Computed values

According to PBEsol+SOC, the Nb-Cu-Pt compound NbCu₂Pt (No. 123) (using the NbRu₂Pt cell parameters) has an average DOS within approximately ±0.2 eV of the Fermi level of 1.457 states/eV per atom and a Fermi velocity averaged over the Fermi surface of 2.227 10⁵ m/s.
According to rVV10, HfVS₂Te₂ (No. 164) has a computed VBM–CBM gap of 0.00 eV.
At the r2SCAN level, tantalum oxide (Ta₂O₅) (No. 65) (under biaxial strain of +1.6% in the (010) plane) shows a total energy per atom referenced to zero strain of 11.50 meV/atom and an average in-plane normal stress (+ tensile, − compressive) of 8.137 GPa.
At the r2SCAN level, magnesium vanadium oxide (Mg₃VO₄) (No. 65) (remark: not the ground state) shows a magnetization M of 0.38 μ_B/atom.
At the CHGNet 0.3.0+D3(BJ) (machine-learned potential) level, SF₆ (No. 229) (at 8 GPa) shows a frequency of the lowest Γ-point optical mode (negative values denote imaginary frequencies) of -149.7 1/cm.
At the HSE06 level, barium copper oxide (Ba₂CuO₃) (No. 71) (under biaxial strain of +1.5% in the (001) plane) shows a cell volume per atom of 17.3 Å³/atom.
At the PBEsol level, lithium niobium oxide (Li₃NbO₄) (No. 139) shows a formation energy from the elements of -2.44 eV atom⁻¹.
According to HSEsol, Hf₃ZrCN₂ (No. 107) has a computed VBM–CBM gap of 0.00 eV.
At the GW (G0W0 from HSE06) level, potassium indium telluride (KInTe₂) (No. 119) shows a computed VBM–CBM gap of 1.82 eV.
According to B3PW91, B₃As₂Sb (No. 156) has a computed VBM–CBM gap of 1.84 eV.
At the PBEsol level, cesium calcium phosphide (CsCaP) (No. 129) shows a frequency of the lowest Γ-point optical mode (negative values denote imaginary frequencies) of 49.19 1/cm, an average high-frequency dielectric constant of 6.038, a n∞ (orientational average) of 2.457 and a ne − no of -0.011.
At the revTPSS level, the Mg-Ni-Pd compound Mg₂NiPd (No. 225) shows a computed VBM–CBM gap of 0.00 eV.
At the SevenNet-l3i5 (machine-learned potential) level, Zr2Cr3Ir (R-3m) (remark: without LO-TO splitting) shows a highest optical phonon frequency at Γ of 321 1/cm.
According to r2SCAN, the Hf-Rh-Ga compound Hf₄RhGa (No. 123) has an average DOS within approximately ±0.2 eV of the Fermi level of 0.505 states/eV per atom, a Drude plasma energy ħω_p averaged over directions of 4.339 eV, an ab-plane unscreened plasma frequency of 4.873 eV, a c-axis unscreened plasma energy of 3.000 eV, a direction-averaged ρλ of 14.25 10⁻¹⁶ Ω m² and a basal-plane resistivity scaling figure of merit (ρ0λ) of 11.38 10⁻¹⁶ Ω m².
According to r2SCAN, the Zr-Ru-Hg compound Zr₂RuHg (No. 123) has a cell volume per atom of 19.4 Å³/atom.
According to GAM, BaCd2N2 (P-3m1) has a cell volume per atom of 19.5 Å³/atom.
At the r²SCAN+rVV10 level, manganese palladium oxide (MnPd₂O₆) (No. 162) shows an electron effective mass m* of 0.74 m_0.
At the MACE-MPA-0 (machine-learned potential) level, potassium silver iridium chloride (K₂AgIrCl₆) (No. 164) (-0.5% axial strain in the [11̄00] direction) shows a cell volume per atom of 29.1 Å³/atom.
At the r2SCAN level, Mo2N (Pmmn) shows an average DOS within approximately ±0.2 eV of the Fermi level of 0.349 states/eV per atom, a Drude plasma energy ħω_p averaged over directions of 4.335 eV and a direction-averaged ρλ of 13.86 10⁻¹⁶ Ω m².
At the r²SCAN0 level, H₂SeCl (No. 1) (at 8 GPa) shows a computed VBM–CBM gap of 4.03 eV.
According to HSE06, the Pd-Pt-Sn compound PdPtSn₄ (No. 123) has a C33 of 148.7 GPa, a C44 of 24.71 GPa, a νH of 0.367, a longitudinal sound velocity vl (polycrystalline) of 3.836 km/s, a vt (polycrystal) of 1.758 km/s and an elastic-constant Debye temperature TD of 209.0 K.
According to r2SCAN, N₂H₈AtCl (No. 216) has a mass density of 3.181 g/cm3, a mean NN distance of 1.292 Å, an a-axis length of 8.377 Å, an average distance between At and its 4 nearest neighbours of 2.596 Å and an average distance between Cl and its 4 nearest neighbours of 2.596 Å.
According to LDA, Sr3Sc2Li2O5Se2 (I4/mmm) (remark: doubtful: it includes the strain energy of another functional's geometry) has a formation energy from the elements of -2.92 eV atom⁻¹.
According to HSE06, cadmium platinum silicide (Cd₂Pt₃Si) (No. 166) has a frequency of the lowest Γ-point optical mode (negative values denote imaginary frequencies) of -43.24 1/cm.
At the PBEsol level, LaLu2Ga2 (Fmmm) shows a cell volume per atom of 25.1 Å³/atom.
At the vdW-DF-cx level, Cu₃AsTe₄ (No. 121) shows a cell volume per atom of 26.3 Å³/atom.
According to OFR2, GaBiS2 (P2/c) has an average DOS within approximately ±0.2 eV of the Fermi level of 0.116 states/eV per atom.
At the PET-OMat-S (machine-learned potential) level, molybdenum nickel germanide (MoNiGe₂) (No. 99) shows a formation energy from the elements of 0.09 eV atom⁻¹.
At the HISS level, Ag6TeS6 (R-3m) shows a computed VBM–CBM gap of 0.00 eV.
At the PBEsol level, InAlB₂P₄ (No. 25) (at 2.5 GPa) shows a cell volume per atom of 16.2 Å³/atom.
At the PBEsol level, the Hf-Li-Zn compound HfLiZn (No. 187) (using the HfCuZn cell parameters) shows an average DOS within approximately ±0.2 eV of the Fermi level of 0.868 states/eV per atom, a Fermi velocity averaged over the Fermi surface of 2.821 10⁵ m/s, a Drude plasma energy ħω_p averaged over directions of 4.233 eV, an ab-plane unscreened plasma frequency of 3.458 eV, a c-axis unscreened plasma energy of 5.463 eV and a direction-averaged ρλ of 9.822 10⁻¹⁶ Ω m².
At the PBEsol level, the Ta-Ru-Ni-Cu compound TaRuNiCu (No. 47) (under biaxial strain of -2.4% in the (001) plane) shows a frequency of the lowest Γ-point optical mode (negative values denote imaginary frequencies) of 140.9 1/cm.